LDA predicts that the (11-20) CuSnSb surface (P3m1, no. 156) (10.1 Å film) has a work function of 4.6 eV. r2SCAN gives a 2D slab of MoReS3Te (Pm, no. 6) (5 layers) (remark: doubtful) a work function of 3.9 eV. vdW-DF3-opt1 predicts that the (100) SrAuZn3 surface (I4mm, no. 107) (8.5 Å film) has a work function of 3.6 eV. HSE06 predicts that the (10-10) surface of Mg5Bi (R32) (6.4 Å film) (remark: doubtful) has a work function of 3.4 eV. PBEsol predicts that a (101) film of Ca5Ag4Zn (about 7 Å thick ({510} on the underlying cubic axes), with Cu for the outermost Ag) has a work function of 3.2 eV. r2SCAN gives the (010) Pd4Cu5 surface (Immm, no. 71) (8.0 Å film) a work function of 4.6 eV. r2SCAN+rVV10 gives the (10-10) surface of Ta6Mo (R-3) (10.5 Å film) a work function of 4.5 eV. r2SCAN gives the (100) BaIrNiAs2 surface (I-4m2, no. 119) (6.0 Å film) a work function of 3.4 eV.